Computed values

When Hf2(BO4)(PO4) [I-4m2] (temperature: 300, grain: 20, mass of: B, mass: 31.0) is calculated with Boltzmann equation in r2SCAN, with B's mass set to 31, the average lattice thermal conductivity at room temperature (BTE, r2SCAN) with the atomic mass of one element changed is 16.73 W m-1 K-1, the phonon thermal conductivity κ_ph in the highest-κ direction at room temperature, from the Boltzmann equation with r2SCAN and a modified mass for one element is 18.23 W m-1 K-1, the lattice thermal conductivity along the least conductive direction at room temperature (BTE, r2SCAN, one element's atomic mass modified) is 15.97 W m-1 K-1, the ratio of κ_ph along the most conductive direction to that along the least conductive at room temperature with one element assigned a different mass (Boltzmann transport, r²SCAN meta-GGA) is 1.14, the isotopically pure average lattice thermal conductivity at room temperature (r2SCAN, BTE, one element's mass changed) is 16.83 W m-1 K-1 and the mean fractional linewidth ⟨Γ/ω⟩ at room temperature from the phonon BTE (r2SCAN, one element assigned a different mass) is 1.10 %.
When Y₂ScAlO [P4/mmm, #123] is calculated with DFT-r2SCAN, the net magnetic moment μ is 0.00 μB/atom.
When V₅PS₃ [Cm, #8] is calculated with DFT-r2SCAN (remark: the magnetic order is undecided), the net magnetic moment μ is 0.00 μB/atom.
We ran full matrix elements in PBEsol, on HSE06's bands on Ag2GaAlO4 [P-3m1] and found that its full-matrix-element hole mobility is 10 cm²/(V s).